Calculations on the reaction O-H* + Cu(hfac)2 → O-Cu(hfac)* + Hhfac (Cu(hfac)2 = bis(hexafluoroacetylacetonato)copper) on OH-terminated amorphous SiO2 (4.1 OH nm⁻²) (2.90 nm² cell) with optB88-vdW//r2SCAN+rVV10 (remark: r2SCAN+rVV10 missed its lab check on barriers; one patch of a glass that a learned potential made; the slab has a lower form) yield an activation barrier (from the adsorbed state) of 1.01 eV and a transition-state energy (relative to the separated reactants) of -0.58 eV.
Calculations on the reaction Ge-H* + SiCl4 → Ge-Cl* + SiHCl3 on Si0.5Ge0.5(100)-(2×1), with one H on each dimer atom (1.22 nm² cell) with rev-vdW-DF2//r2SCAN+rVV10 (remark: r2SCAN+rVV10 missed its lab check on barriers; one random arrangement of the alloy) yield an activation barrier (from the adsorbed state) of 1.36 eV and a transition-state energy (relative to the separated reactants) of 1.06 eV.
With r2SCAN+rVV10, we obtain for the reaction 2 PC6H6O3* → PC6H6O2* + PC6H5O3* + HO* at a full inhibitor layer of phenylphosphonic acid (bound by PhPO3H2 → PC6H6O3* + ½ H2; 4.7 per nm²) on clean Cu(111) surface (1.48 nm² cell) (remark: this method missed its lab check on layers' densities and losses) an activation barrier of 2.50 eV.
Calculations on the reaction Cu(dmap)2 → C10H23CuN2O2* + H* (by C-H scission, with the H going to the surface's N; Cu(dmap)2 = bis(1-dimethylamino-2-propoxo)copper) on bare TiN(100) (1.78 nm² cell) with RPBE//r2SCAN+rVV10 (remark: r2SCAN+rVV10 missed its lab check on barriers; the adsorbed molecule has a nearly broken bond) yield an activation barrier (from the adsorbed state) of 1.59 eV.
With rev-vdW-DF2//r2SCAN+rVV10, we obtain for the reaction [C4H9S]* + MoCl5 → Cl* + [C4H9S]MoCl4 at a full inhibitor layer of butanethiol (bound by BuSH → C4H9S* + ½ H2; 7.0 per nm²), less one molecule per cell, on clean Rh(111) surface (0.99 nm² cell) (remark: not checked against measurements; a higher saddle may lie on the way; a lower path may exist; from a constrained structure, not a true saddle; its electronic state is in doubt; r2SCAN+rVV10's magnetism here may be an artefact; the adsorbed precursor is ionized, so this holds only at about one per cell; the reference layer relaxed to a lower form; the true top may be higher) an activation barrier (from the adsorbed state) of 3.85 eV.
With r2SCAN+rVV10, we obtain for the reaction HfCp(NMe2)3 → Hf(C5H5)(NMe2)2* + NMe2* (HfCp(NMe2)3 = (cyclopentadienyl)tris(dimethylamido)hafnium) on bare Pt(111) (1.07 nm² cell) (remark: this method missed its lab check on barriers; crowded by its periodic images; its electronic state is in doubt; other bonds change too; the saddle covers only part of the step; the saddle may be that of another motion) an activation barrier (from the adsorbed state) of 0.49 eV and a transition-state energy (relative to the separated reactants) of -2.85 eV.
Calculations on the reaction MoO2Cl* + H2 → MoHO2* + HCl on wurtzite CoO(0001) with 5.7 bridging OH per nm² (a model of cobalt's native oxide), carrying the product of MoO2Cl2 → MoO2Cl* + Cl* (1.40 nm² cell) with rev-vdW-DF2//r2SCAN+rVV10 (remark: not checked against measurements; this method nearly closes the oxide's gap) yield an activation barrier (from the adsorbed state) of 1.27 eV, a transition-state energy (relative to the separated reactants) of 1.21 eV, a reaction energy (from the separated reactants to the adsorbed products) of 1.08 eV, a reaction energy (from the separated reactants to the separated products) of 1.27 eV and a desorption energy of the gaseous product of 0.19 eV.
Calculations on the reaction Mo(cht)(CO)3 → C10H7MoO3* + H* (by C-H scission; Mo(cht)(CO)3 = tricarbonyl(cycloheptatriene)molybdenum) on amorphous WO3, OH coverage 4.1 nm⁻² (native WOx model) (1.46 nm² cell) with optB88-vdW//r2SCAN+rVV10 (remark: r2SCAN+rVV10 missed its lab check on barriers; a higher saddle may lie on the way; an unconfirmed saddle; one patch of a glass that a learned potential made) yield an activation barrier (from the adsorbed state) of 2.19 eV and a transition-state energy (relative to the separated reactants) of 1.14 eV.